Calculated properties

Within rigid-ion Morse (force field), ScAl3O6 [P-3m1] (-3% biaxial strain in the (0001) plane, other dimensions held) is found to have an E(ε) − E(0) of 33.16 meV/atom and an average in-plane stress (tensile positive) of -20.01 GPa.

Within DFT-LDA, CMo [P3m1, trigonal] (biaxial ε_∥ = +1.5%, (0001) plane) (remark: doubtful) is found to have an E(ε) − E(0) of 10.02 meV/atom.

HfGe2SiO8 [Pm] (+1.6% biaxial strain in the (001) plane) was studied in r2SCANh (remark: doubtful: it includes the strain energy of another functional's geometry), where its E(ε) − E(0) equals 10.40 meV/atom.

InGa5Se4S2 [Cm] (+1.2% biaxial strain in the (100) plane) was studied in MACE-MPA-0+D3(BJ) (machine-learned potential), where its E(ε) − E(0) equals 1.219 meV/atom and its average in-plane stress (tensile positive) equals 0.632 GPa.

Within GGA-PBE, O₅Ta₂ [Pbam, orthorhombic] (biaxial ε_∥ = -1.2%, (010) plane) is found to have an E(ε) − E(0) of 1.012 meV/atom and an average in-plane stress (tensile positive) of -0.718 GPa.

Within DFT-LDA, Al₂Ge₂Te₅ [P3̄m1, trigonal] (biaxial ε_∥ = -2.4%, (0001) plane) is found to have an E(ε) − E(0) of 10.12 meV/atom and an average in-plane stress (tensile positive) of -2.684 GPa.

Within PET-OMAD-S (machine-learned potential), NaLaTa2O6 [P4/mmm] (-1% biaxial strain in the (110) plane) is found to have an E(ε) − E(0) of 2.245 meV/atom and an average in-plane stress (tensile positive) of -2.948 GPa.

Within PBE+D2, cubic SrTiO3 [Pm-3m] (+2% biaxial strain in the (111) plane) is found to have an E(ε) − E(0) of 10.85 meV/atom and an average in-plane stress (tensile positive) of 7.288 GPa.

Within PET-OMat-S (machine-learned potential), baddeleyite-type O₂Ti [P2₁/c, monoclinic] ((001)-plane biaxial strain: +1.6%, cell clamped out of plane) is found to have an E(ε) − E(0) of 5.874 meV/atom and an average in-plane stress (tensile positive) of 5.342 GPa.

rhombohedral perovskite GaLaO₃ ((0001)-plane biaxial strain: +2.4%, cell clamped out of plane) was studied in GGA-PBE, where its E(ε) − E(0) equals 16.69 meV/atom and its average in-plane stress (tensile positive) equals 8.704 GPa.

Within GFN1-xTB (tight binding), wurtzite GaN [P6₃mc, hexagonal] ((112̄0)-plane biaxial strain: +3%, cell clamped out of plane) is found to have an E(ε) − E(0) of 15.96 meV/atom and an average in-plane stress (tensile positive) of 6.130 GPa.

Within GFN1-xTB (tight binding), Si₅Sn [Imm2, orthorhombic] ((001)-plane biaxial strain: -3%, cell clamped out of plane) is found to have an E(ε) − E(0) of 26.68 meV/atom and an average in-plane stress (tensile positive) of -6.538 GPa.

perovskite GeMgO₃ (-3% [001] uniaxial strain) was studied in MACE-MPA-0 (machine-learned potential), where its E(ε) − E(0) equals 8.060 meV/atom and its longitudinal stress in uniaxial tension (+) or compression (−) equals -9.037 GPa.

A nanosheet of C (ε_yy = +4%, other strain components zero, y in-plane and ⊥ shortest lattice vector) was studied in GGA-PBEsol, where its E(ε) − E(0) equals 43.26 meV/atom and its in-plane uniaxial stress (+ tensile, − compressive) equals 12.82 N/m.

SSeSn [Cm, monoclinic] (biaxial ε_∥ = +2%, (001) plane) was studied in PET-OMat-S+D3(BJ) (machine-learned potential), where its E(ε) − E(0) equals 3.998 meV/atom and its average in-plane stress (tensile positive) equals 1.208 GPa.

Ge₄PbSi₃ [Amm2, orthorhombic] (sheared by +2.25% between the [001] and [010] axes) was studied in PET-OMat-S+D3(BJ) (machine-learned potential), where its E(ε) − E(0) equals 1.742 meV/atom and its shear stress σ_s equals 1.045 GPa.